Computed values

hexagonal Mn₅Ge₃C (P6₃/mcm, hexagonal), (101̄0)-oriented surface by DFT (r2SCAN) → surface energy per unit area 1.2 J m⁻²
monoclinic tungsten nitride W₂N₃ (Cm, monoclinic), (021)-oriented surface by DFT (r2SCAN) → surface energy per unit area 2.5 J m⁻²
monoclinic indium titanium oxide In₂Ti₂O₇ (C2/m, monoclinic), (010)-oriented surface by DFT (r2SCAN) → surface energy per unit area 1.2 J m⁻²
tetragonal MnPd₄Ag intermetallic (P4/mmm, tetragonal), (111)-oriented surface by DFT (r2SCAN) → surface energy per unit area 1.6 J m⁻²
orthorhombic strontium rhodium oxide Sr₂RhO₅ (Pna2₁, orthorhombic), (001)-oriented surface by DFT (r2SCAN) → surface energy per unit area 0.6 J m⁻²
MnFe2 (Cmcm), (110) surface by DFT (r2SCAN) → surface energy per unit area 1.9 J m⁻²
chalcopyrite-type ZnGeP₂, (213)-oriented surface by DFT (r2SCAN) → surface energy per unit area 1.0 J m⁻²
tetragonal Cd₄MgPb₂BaO₈ (I4/mmm, tetragonal), (110)-oriented surface by DFT (r2SCAN) → surface energy per unit area 0.2 J m⁻²
orthorhombic Fe₃CoAl₄ intermetallic (Cmmm, orthorhombic), (021)-oriented surface by DFT (r2SCAN) → surface energy per unit area 2.0 J m⁻²
Pd3Sn2Se2 (R-3m), (0001) surface by r2SCAN+rVV10 → surface energy per unit area 0.6 J m⁻²
trigonal Sc₃PtZn₂ intermetallic (P3̄m1, trigonal), (101̄2)-oriented surface by DFT (r2SCAN) → surface energy per unit area 1.4 J m⁻²
tetragonal CuAgBaSiSe₄ (I4̄, tetragonal), (100)-oriented surface by r2SCAN+rVV10 → surface energy per unit area 0.5 J m⁻²
tetragonal cesium lithium manganese sulfide CsLiMnS₂ (I4̄m2, tetragonal), (105)-oriented surface by DFT (r2SCAN) → surface energy per unit area 0.4 J m⁻²
KWO3 (Pm-3m), (310) surface by DFT (r2SCAN) → surface energy per unit area 1.2 J m⁻²
orthorhombic Sc₃Pt₄In intermetallic (Pmma, orthorhombic), (221)-oriented surface by DFT (r2SCAN) → surface energy per unit area 1.2 J m⁻²
SrCaAu2As2 (P-6m2), (11-22) surface by r2SCAN+rVV10 → surface energy per unit area 1.0 J m⁻²
rhombohedral InZnAsTe (R3m, rhombohedral), (011̄8)-oriented surface by r2SCAN+rVV10 → surface energy per unit area 0.6 J m⁻²
cubic Co₂FeGa intermetallic (Fm3̄m, cubic), (331)-oriented surface by DFT (r2SCAN) → surface energy per unit area 2.5 J m⁻²
hexagonal U₂IrZn₃ intermetallic (P6₃/mmc, hexagonal), (0001)-oriented surface by DFT (r2SCAN) → surface energy per unit area 1.6 J m⁻²
orthorhombic MnCdGeO₄ (Imma, orthorhombic), (013)-oriented surface by r2SCAN+U+rVV10 (remark: may be polar) → surface energy per unit area 1.3 J m⁻²
cubic barium strontium rhenium oxide BaSrRe₂O₆ (Fm3̄m, cubic), (110)-oriented surface by DFT (r2SCAN) (remark: may be polar) → surface energy per unit area 1.8 J m⁻²
TaNiB (P-62m), (11-21) surface, no spin by DFT (r2SCAN) → surface energy per unit area 3.0 J m⁻²
Th2AsON (P3m1), (01-11) surface by r2SCAN+rVV10 (remark: may be polar) → surface energy per unit area 1.1 J m⁻²
hexagonal FeCuGa intermetallic (P6₃/mmc, hexagonal), (213̄0)-oriented surface by DFT (r2SCAN) → surface energy per unit area 1.7 J m⁻²